{"compound": "MoNi2Pd5", "space_group": "Pbam", "method": "DFT (r2SCAN)", "real part of the dielectric function at 633 nm": -20, "imaginary part of the dielectric function at 633 nm": 36}
{"compound": "Mg2InVO6", "space_group": "R3", "method": "DFT (r2SCAN)", "occupation n_2p per O atom": 5.1, "barycentre of the filled part of the O 2p band referenced to the valence band edge Ev [eV]": -2.27}
{"compound": "La3Ni2Si2", "space_group": "Immm", "method": "DFT (r2SCAN)", "width of the hyperbolic frequency range [eV]": 0.00, "average interband ε₂ between 800 and 2500 nm": 35}
{"compound": "SnTaTe2", "space_group": "P-6m2", "method": "r2SCAN+rVV10", "Fermi-level density of states g(EF) in the presence of SOC [per eV per atom]": 0.46}
{"compound": "NbMnFeSi", "space_group": "F-43m", "method": "DFT (r2SCAN)", "average Bader charge of Nb [e]": 1.04, "average Bader charge of Mn [e]": -0.21, "average Bader charge of Fe [e]": -0.48, "average Bader charge of Si [e]": -0.35}
{"compound": "LaNiCuGa2", "space_group": "P4/nmm", "method": "DFT (r2SCAN)", "Ni–Ga nearest-neighbor distance [Å]": 2.40, "Cu–Ga nearest-neighbor distance [Å]": 2.50, "La–Ni nearest-neighbor distance [Å]": 3.21}
{"compound": "LiCe(BH4)3Cl", "space_group": "I-43m", "method": "DFT (r2SCAN)", "unsigned quadrupole coupling constant (QCC) of Cl [MHz]": 3.66, "highest Cl NQR frequency [MHz]": 1.83}
{"compound": "BaCaZnSb2", "space_group": "Cmc2_1", "method": "r2SCAN+rVV10", "B/G ratio": 1.57, "longitudinal sound velocity [km s⁻¹]": 3.83, "sound velocity vT (shear mode) [km s⁻¹]": 2.25, "mean acoustic wave velocity [km s⁻¹]": 2.49, "Debye temp. [K]": 236, "minimum phonon thermal conductivity [W/m·K]": 0.47}